Calculated properties

Q: What does r2SCAN on HSE06 geometries give for an Y substitutional on Al next to a N vacancy (Y$_{Al}$–V$_{N}$) in wurtzite AlN (P6$_3$mc) (charge 0, spin 1/2, about Cs symmetry, nucleus: Al with 4 N at 1.88 to 1.93 Å, 4.78 Å from the atom with the most spin)?
A: The e²qQ/h of ²⁷Al is 3.85 MHz and the Voronoi atomic spin population ρ is 0.007 electrons.